First-principles data

With ωB97X-D3(BJ), we obtain for the RhCl(PF3)···H2 precursor complex on the gas-phase oxidative-addition pathway to RhH2Cl(PF3) (in the S = 1 spin state) a H-H distance (bond that the reaction breaks) of 0.78 Å, a H-H Mayer bond order (bond that the reaction breaks) of 0.84, a Rh-H distance (shorter bond that the reaction forms) of 2.16 Å, a Rh-H Mayer bond order (shorter bond that the reaction forms) of 0.15, a Rh-H distance (longer bond that the reaction forms) of 2.18 Å and a Rh-H Mayer bond order (longer bond that the reaction forms) of 0.16.

Calculations on the transition state of the gas-phase oxidative addition Ru(PhEt) + H2 → RuH2(PhEt) (triplet path, step 2 of 2; PhEt: ethylbenzene) with ωB97X-D3(BJ) yield a H-H distance (bond that the reaction breaks) of 1.30 Å, a H-H Mayer bond order (bond that the reaction breaks) of 0.23, a Ru-H distance (bond that the reaction forms) of 1.61 Å and a Ru-H Mayer bond order (bond that the reaction forms) of 0.75.

With ωB97X-D3(BJ), we obtain for the gas-phase oxidative addition Mo(CH2CHCH2)Cp(CO) + H2 → MoH2(CH2CHCH2)Cp(CO) a H-H distance (broken bond, in the product) of 2.91 Å, a H-H Mayer bond order (broken bond, in the product) of 0.00, a Mo-H distance (new bond in the product) of 1.67 Å, a Mo-H Mayer bond order (new bond in the product) of 0.77 and a Hirshfeld charge on the Mo in the product of 0.38 e.

Calculations on the gas-phase oxidative addition Ir(hfac)(CO) + H2 → IrH2(hfac)(CO) (hfac: hexafluoroacetylacetonate) with ωB97X-D3(BJ) yield a H-H distance (broken bond, in the product) of 1.59 Å, a H-H Mayer bond order (broken bond, in the product) of 0.09, a Ir-H distance (new bond in the product) of 1.55 Å, a Ir-H Mayer bond order (new bond in the product) of 0.89 and a Hirshfeld charge on the Ir in the product of 0.16 e.

With ωB97X-D3(BJ), we obtain for the gas-phase addition Nb((CH3)3CN)(N(CH3)2)3 + H2 → NbH((CH3)3CNH)(N(CH3)2)3 a H-H distance (broken bond, in the product) of 3.07 Å, a H-H Mayer bond order (broken bond, in the product) of 0.00, a Nb-H distance (new bond in the product) of 1.74 Å, a Nb-H Mayer bond order (new bond in the product) of 0.94, a H-N distance (new bond in the product) of 1.02 Å and a H-N Mayer bond order (new bond in the product) of 0.93.

With ωB97X-D3(BJ), we obtain for the oxidative addition Ni(CO)3(g) + H2(g) → NiH2(CO)3(g) (remark: a species has a lower, rearranged form; the path may end in a higher isomer of the product) a H-H distance (broken bond, in the product) of 2.97 Å, a H-H Mayer bond order (broken bond, in the product) of 0.13, a Ni-H distance (new bond in the product) of 1.49 Å, a Ni-H Mayer bond order (new bond in the product) of 0.68 and a Hirshfeld charge on the Ni in the product of -0.05 e.

Calculations on the gas-phase oxidative addition MoCp2 + H2 → MoH2Cp2 with ωB97X-D3(BJ) yield a H-H distance (broken bond, in the product) of 2.04 Å, a H-H Mayer bond order (broken bond, in the product) of 0.00, a Mo-H distance (new bond in the product) of 1.67 Å, a Mo-H Mayer bond order (new bond in the product) of 0.84 and a Hirshfeld charge on the Mo in the product of 0.35 e.

Calculations on the transition state of the gas-phase reaction MoH2Cp2 + B(OH)(OSiH3)2 → MoH(OB(OSiH3)2)Cp2 + H2 (singlet path; second reactant: a molecular model of boron's hydroxyl; surface modeled: silica) with ωB97X-D3(BJ) yield a H-H distance (forming bond) of 0.79 Å and a H-H Mayer bond order (forming bond) of 0.79.

With ωB97X-D3(BJ), we obtain for the TS for gas-phase activation of H2 by RhCl(PF3)2 via oxidative addition to form RhH2Cl(PF3)2 (spin multiplicity 1, reaction step 2/2) a H-H distance (bond that the reaction breaks) of 1.25 Å, a H-H Mayer bond order (bond that the reaction breaks) of 0.26, a Rh-H distance (bond that the reaction forms) of 1.55 Å and a Rh-H Mayer bond order (bond that the reaction forms) of 0.72.

Calculations on the gas-phase addition pathway from MoO2I2 + H2 to MoH(O)(OH)I2 with ωB97X-D3(BJ) yield a H-H distance (broken bond, in the product) of 3.64 Å, a H-H Mayer bond order (broken bond, in the product) of 0.00, a Mo-H distance (new bond in the product) of 1.66 Å, a Mo-H Mayer bond order (new bond in the product) of 0.87, a H-O distance (new bond in the product) of 0.97 Å and a H-O Mayer bond order (new bond in the product) of 0.94.

Calculations on the gas-phase addition pathway from RuO4 + H2 to RuO2(OH)2 with ωB97X-D3(BJ) yield a H-H distance (broken bond, in the product) of 3.11 Å, a H-H Mayer bond order (broken bond, in the product) of 0.00, a H-O distance (new bond in the product) of 0.97 Å and a Hirshfeld charge on the Ru in the product of 0.89 e.

With ωB97X-D3(BJ), we obtain for the transition state of the gas-phase oxidative addition Rh(C2H4)Cp + H2 → RhH2(C2H4)Cp (spin multiplicity 1, reaction step 2/2) a H-H distance (bond that the reaction breaks) of 0.83 Å, a H-H Mayer bond order (bond that the reaction breaks) of 0.70 and a Rh-H distance (bond that the reaction forms) of 1.73 Å.

Calculations on the oxidative addition IrH(CO)3(g) + H2(g) → IrH3(CO)3(g) with ωB97X-D3(BJ) yield a H-H distance (broken bond, in the product) of 2.10 Å, a H-H Mayer bond order (broken bond, in the product) of 0.05, a Ir-H distance (new bond in the product) of 1.62 Å, a Ir-H Mayer bond order (new bond in the product) of 0.80 and a Hirshfeld charge on the Ir in the product of -0.02 e.

With ωB97X-D3(BJ), we obtain for the gas-phase transition state en route from MoO2I2 and H2 to the addition product MoH(O)(OH)I2 (along the singlet reaction coordinate) a H-H distance (breaking bond) of 1.07 Å, a H-H Mayer bond order (breaking bond) of 0.32, a Mo-H distance (forming bond) of 1.82 Å, a Mo-H Mayer bond order (forming bond) of 0.60, a H-O distance (forming bond) of 1.26 Å and a H-O Mayer bond order (forming bond) of 0.39.

Calculations on the TS for gas-phase activation of H2 by Pt(PF3)3 via oxidative addition to form PtH2(PF3)3 (spin multiplicity 1, reaction step 2/2) with ωB97X-D3(BJ) yield a H-H distance (bond that the reaction breaks) of 1.39 Å, a H-H Mayer bond order (bond that the reaction breaks) of 0.30, a Pt-H distance (shorter bond that the reaction forms) of 1.62 Å, a Pt-H Mayer bond order (shorter bond that the reaction forms) of 0.62, a Pt-H distance (longer bond that the reaction forms) of 1.64 Å and a Pt-H Mayer bond order (longer bond that the reaction forms) of 0.62.

Calculations on the transition state of the gas-phase reaction MoH2Cp2 + SiH3NHSiH3 → MoH(N(SiH3)2)Cp2 + H2 (singlet path; second reactant: a molecular model of an imide bridge; surface modeled: silicon nitride) with ωB97X-D3(BJ) yield a H-H distance (forming bond) of 0.79 Å and a H-H Mayer bond order (forming bond) of 0.77.